{"compound": "Pr2O2Te (101) (I4/mmm)/AgScSe2 (0001) (P-3m1) heterojunction, coincidence cell 2", "method": "r²SCAN+rVV10 with HSE06 band edges", "remark": "4f levels left out", "barrier height for holes going from Pr2O2Te to AgScSe2 [eV]": 0.117, "barrier height for electrons going from AgScSe2 to Pr2O2Te [eV]": 1.01}
{"compound": "BaO2H2 (001) (P2_1/c)/CaMg2Sb2 (0001) (P-3m1) heterojunction, coincidence cell 2", "method": "r²SCAN+rVV10 with HSE06 band edges", "barrier height for holes going from BaO2H2 to CaMg2Sb2 [eV]": -4.23, "barrier height for electrons going from CaMg2Sb2 to BaO2H2 [eV]": 1.08}
{"compound": "TbNiSb (110) (F-43m)/CuGaS2 (110) (I-42d) heterojunction", "method": "r²SCAN+rVV10 with HSE06 band edges", "remark": "4f levels left out", "barrier height for holes going from TbNiSb to CuGaS2 [eV]": 0.883, "barrier height for electrons going from CuGaS2 to TbNiSb [eV]": -0.853}
{"compound": "Sr2NBr (10-11) (R-3m)/Si (100) (Fd-3m) heterojunction, coincidence cell 2", "method": "r²SCAN+rVV10 with HSE06 band edges", "barrier height for holes going from Sr2NBr to Si [eV]": -0.443, "barrier height for electrons going from Si to Sr2NBr [eV]": 1.32}
{"compound": "Immm RbO(011) on Cmm2 V2MoO8(010), fit 3", "method": "r²SCAN+rVV10 with HSE06 band edges", "barrier height for holes going from RbO to V2MoO8 [eV]": 1.03, "barrier height for electrons going from V2MoO8 to RbO [eV]": 2.58}
{"compound": "P4/nmm BaHfN2(001) on Fd-3m Ge(110), fit 3", "method": "r²SCAN+rVV10 with HSE06 band edges", "barrier height for holes going from BaHfN2 to Ge [eV]": -0.560, "barrier height for electrons going from Ge to BaHfN2 [eV]": 0.911}
{"compound": "ZnSb2O6 (101) (P4_2/mnm)/Al2O3 (01-12) (R-3c) heterojunction", "method": "r²SCAN+rVV10 with HSE06 band edges", "barrier height for holes going from ZnSb2O6 to Al2O3 [eV]": 0.196, "barrier height for electrons going from Al2O3 to ZnSb2O6 [eV]": -5.19}
{"compound": "Bi2Al4O9 (100) (Pbam)/WSe2 (0001) (P6_3/mmc) heterojunction", "method": "r²SCAN+rVV10 with HSE06 band edges", "barrier height for holes going from Bi2Al4O9 to WSe2 [eV]": -0.614, "barrier height for electrons going from WSe2 to Bi2Al4O9 [eV]": 1.83}